Simulation summary

| Crystal | Symmetry | Theory | Result |
|---|---|---|---|
| kappa-Mo<sub>4</sub>Zr<sub>9</sub>S | - | DFT-r2SCAN | mean atomic volume 20.4 Å3/atom |
| Sc<sub>2</sub>PbK<sub>2</sub>O<sub>6</sub> | C2/m | DFT-r2SCAN | m<sub>e</sub>* 0.85 mₑ |
| GaCo<sub>3</sub>Zr<sub>3</sub> | Cmcm | DFT-r2SCAN | stiffness coefficient c<sub>44</sub> 54.2 GPa; stiffness coefficient c<sub>55</sub> 47.4 GPa; stiffness coefficient c<sub>66</sub> 57.2 GPa |
| UCsO<sub>3</sub>Br | P2<sub>1</sub>/m | r2SCAN+rVV10 | mean atomic volume 23.4 Å3/atom |